First-principles data

[RPBE] V_O defect in the interface region of a-SiO2 on a-InGaZnO4, interface model 2, 1.8 Å into the amorphous SiO2 from interface 1, total charge 0, reaction: Si-Si + HCl → Si-Cl + H-Si (remark: one path at one site in one model; may include a change elsewhere in the stack; not checked against measurements): initial-state energy, EIS, with the lone neutral site and HCl in the gas phase as the energy zero = 1.87 eV, energy at the top of the minimum-energy path relative to the unreacted neutral site and isolated HCl = 2.33 eV, FS energy referenced to the separated reactants, neutral site and gas-phase HCl = -0.60 eV
[r2SCAN+rVV10] intact Si–Si bond close to the SiO2/Si(001) interface, 0.2 Å into the amorphous SiO2 from interface 2, total charge 0, reaction: Si-Si + HCl → Si-Cl + H-Si (remark: one path at one site in one model; an end point may not be fully relaxed; not checked against measurements): initial-state energy, EIS, with the lone neutral site and HCl in the gas phase as the energy zero = -0.10 eV
[r2SCAN+rVV10] V_O near the interface of HfO2/SiO2 on Si0.75Ge0.25(001) pseudomorphically strained to Si, 0.3 Å into the Si0.75Ge0.25 from interface 1, the upper (001) face of Si0.75Ge0.25 against SiO2, total charge 0, reaction: among the atoms of Si-Si + HCl, a step that breaks Si-Si and O-H and forms Si-H and Si-H (remark: one path at one site in one model; not checked against measurements): initial-state energy, EIS, with the lone neutral site and HCl in the gas phase as the energy zero = -1.33 eV
[r2SCAN+rVV10] V_O near the Si4O5N2/Si(001) interface, 0.3 Å into the amorphous Si4O5N2 from interface 1, total charge 0, reaction: Si-Si + HCl → Si-Cl + H-Si (remark: one path at one site in one model; not checked against measurements): initial-state energy, EIS, with the lone neutral site and HCl in the gas phase as the energy zero = -0.43 eV, energy at the top of the minimum-energy path relative to the unreacted neutral site and isolated HCl = 1.17 eV, FS energy referenced to the separated reactants, neutral site and gas-phase HCl = -0.36 eV